Computed values

* MgBaO2 (space group Pnma, no. 62), (010) facet, 8.7 Å thick: HISS calculated E_g^dir 3.835 eV
* CsPSSe2 (space group Immm, no. 71), (110) facet, 11.4 Å thick: PBEsol calculated E_g^dir 1.402 eV
* HgK2Cs2Sb2 (space group R-3m, no. 166), (11-20) facet, 6.1 Å thick: TM calculated E_g^dir 0.751 eV
* PbO2 (space group C2/m), (001) surface, 8.4 Å film: HISS calculated E_g^dir 1.641 eV
* KBS2 (space group R-3c, no. 167), (11-20) facet, 7.8 Å thick: HSE12s calculated E_g^dir 3.928 eV
* FrTlCl3, (110) film, about 8 Å thick, with F for the outermost Cl: HSEsol calculated E_g^dir 3.245 eV
* AuScBaSe3 (space group P21/m, no. 11): HSE06 calculated E_g^dir 1.062 eV
* rock-salt NaH: PBEsol calculated E_g^dir 4.527 eV
* In3Al2Sb5 (space group Imm2), (100) surface, 9.0 Å film: HSEsol calculated E_g^dir 1.269 eV
* SrBaTe2 (space group R3m, no. 160), (11-20) facet, 7.0 Å thick: PBEsol calculated E_g^dir 1.734 eV
* MgCu2SiSe3Te (space group Cm), (010) surface, 12.2 Å film: HSE06 calculated E_g^dir 2.495 eV
* InLuO3 (space group Pnma, no. 62), (100) facet, 11.4 Å thick: r²SCAN+D4 calculated E_g^dir 2.224 eV